Computed values

We ran r2SCAN on Br$_{i}$ in Ni$_{3}$Si in #221 (most stable site, Br takes a site of Si and pushes that atom out, Br next to 10 Ni, one Si atom moved from its own site to a site of Ni, host Ni displaced off the lattice sites) and found that its ħω_min of the three Br normal modes (frozen host) is 19 meV, its energy quantum of the second-highest of the three localised bromine vibrations with the host held fixed is 21 meV and its highest Br vibrational frequency ħω in the rigid-lattice approximation is 30 meV.